Calculated properties

We ran B3LYP on Ga4Al2As3Sb3 (P3m1) and found that its theoretical smallest direct gap is 0.661 eV. When W6AgSe8 (R-3, rhombohedral) is calculated with r²SCAN, the volume is 21 Å³ per atom.